First-principles data

Within HISS, interstitial C in monoclinic HfO2 (P21/c) (net spin 0 μB at charge +2 and 1 μB at charge +1) (remark: the host also self-traps holes; such values missed their lab check) is found to have an emission width at 0 K (hole capture at charge +1) of 0.70 eV.
Within HISS, a substitutional rhenium impurity at the silicon site (Re_Si) in alpha-quartz SiO2 (P3221) (overall spin moment 1 μB when the defect charge is 0, 2 μB when it is -1, metastable arrangement when it is -1) (remark: such values missed their lab check) is found to have an emission width at 0 K (electron capture at charge 0) of 0.66 eV and an emission width at 0 K (hole capture at charge -1) of 0.63 eV.
A substitutional palladium impurity at the silicon site (Pd_Si) in zinc-blende SiGe (F-43m) (ordered alloy, total magnetic moment 1 μB for q = -1 and 0 μB for q = -2) was studied in HSE (remark: the spin is unsure; such values missed their lab check), where its emission width at 0 K (hole capture at charge -2) equals 0.11 eV.
A native silicon interstitial (Si_i) in β-Si3N4 (net magnetization 1 μB (q = -1), 0 μB (q = -2)) was studied in HSE (remark: such values missed their lab check), where its emission width at 0 K (hole capture at charge -2) equals 0.54 eV.
Within HSE, N on Ga's site in wurtzite GaN (P63mc) (net spin 1 μB at charge +3 and 0 μB at charge +2) (remark: such values missed their lab check) is found to have an emission width at 0 K (electron capture at charge +3) of 0.43 eV.
A carbon–silicon divacancy (V_C–V_Si) in 4H-SiC (P63mc) (kk configuration on the C and Si sublattices, M = 1 μ_B (q = -1) and 0 μ_B (q = -2), metastable structure at q = -2) was studied in DD-r²SCAN (remark: such values missed their lab check), where its emission width at 0 K (electron capture at charge -1) equals 0.40 eV and its emission width at 0 K (hole capture at charge -2) equals 0.38 eV.
Within DD-r²SCAN, As on Si's site next to Se on Si's site in diamond cubic Si (Fd-3m) (net spin 0 μB at charge +1 and 1 μB at charge 0) (remark: such values missed their lab check) is found to have an emission width at 0 K (electron capture at charge +1) of 0.07 eV and an emission width at 0 K (hole capture at charge 0) of 0.08 eV.
An oxygen-site vacancy (V_O) in cubic Y2O3 (net magnetization 1 μB (q = +1), 0 μB (q = 0)) was studied in HSE (remark: the host also self-traps holes; such values missed their lab check), where its emission width at 0 K (hole capture at charge 0) equals 0.47 eV.
Within DD-r²SCAN, a substitutional selenium impurity at the oxygen site (Se_O) in InGaZnO4 (P2/m) (with an ordered cation distribution, O site with local environment 2 Ga + 2 Zn, mean neighbour distance 2.03 Å, net spin moment 1 μB when the charge is +1 and 0 μB when it is 0, in a metastable geometry when it is 0) (remark: one charge is never the lowest (negative U); such values missed their lab check) is found to have an emission width at 0 K (electron capture at charge +1) of 0.44 eV and an emission width at 0 K (hole capture at charge 0) of 0.40 eV.
Within DD-r²SCAN, a substitutional lithium impurity at the gallium site (Li_Ga) in beta-Ga2O3 (C2/m) (4-fold O-coordinated Ga site, mean distance 1.84 Å, total magnetic moment 3 μB for q = +1 and 2 μB for q = 0, metastable configuration for q = 0) (remark: the spin is unsure; such values missed their lab check) is found to have an emission width at 0 K (electron capture at charge +1) of 0.52 eV.
Within r²SCAN, a substitutional gold impurity at the gallium site (Au_Ga) in zinc-blende GaP (F-43m) (net magnetization 3 μB (q = +1), 2 μB (q = 0)) (remark: the spin is unsure; a lower electronic state was found; one charge would lose its carrier to a band; such values missed their lab check) is found to have an emission width at 0 K (electron capture at charge +1) of 0.12 eV.
A substitutional gallium impurity at the phosphorus site (Ga_P) in zinc-blende InP (net magnetization 2 μB (q = 0), 1 μB (q = -1)) was studied in DD-r²SCAN (remark: the spin is unsure; such values missed their lab check), where its emission width at 0 K (hole capture at charge -1) equals 0.14 eV.
Antisite indium on the arsenic sublattice (In_As) in CuAu-I ordered InGaAs2 (net magnetization 1 μB (q = +1), 0 μB (q = 0)) was studied in HISS (remark: such values missed their lab check), where its emission width at 0 K (electron capture at charge +1) equals 0.12 eV.